Computed values

Calculations on interstitial K in 2H-MoS2 [P63/mmc] with HSE06 hybrid DFT yield a nearest-neighbor K-S distance (charge state +1) of 2.65 angstrom.